ωB97X-D3(BJ) predicts that gaseous ZnCl2(OH2) (name: aquadichlorozinc) has a net atomic charge of zinc in the Hirshfeld scheme of 0.48 e, a Hirshfeld partial charge on each chlorine atom of -0.34 e and a Hirshfeld charge on the aqua ligand of 0.19 e.

ωB97X-D3(BJ) gives gaseous Zn(allyl)Me (name: (allyl)(methyl)zinc) a net atomic charge of zinc in the Hirshfeld scheme of 0.49 e, a q_Hirshfeld(allyl) of -0.26 e and a Hirshfeld charge of the methyl ligand of -0.23 e.

ωB97X-D3(BJ) gives gaseous ZnCl2(NH3) (name: amminedichlorozinc) a net atomic charge of zinc in the Hirshfeld scheme of 0.46 e, a Hirshfeld partial charge on each chlorine atom of -0.36 e and a sum of Hirshfeld atomic charges over the NH3 ligand of 0.26 e.

ωB97X-D3(BJ) gives gaseous ZnCl2(NHMe2)⁻ (doublet, anion of: dichloro(dimethylamine)zinc) a net atomic charge of zinc in the Hirshfeld scheme of 0.04 e, a Hirshfeld partial charge on each chlorine atom of -0.51 e, a Hirshfeld charge on the dimethylamine ligand of -0.02 e, a spin population (Hirshfeld) of the zinc atom of 0.76, a Hirshfeld ρs per Cl atom of 0.07 and a Hirshfeld spin population on the dimethylamine ligand of 0.1.